LaRh4Bi12 in Im-3 by r2SCAN+rVV10 => ⟨V_Bader⟩(La) 25.6 Å3, ⟨V_Bader⟩(Rh) 20.3 Å3, ⟨V_Bader⟩(Bi) 29.6 Å3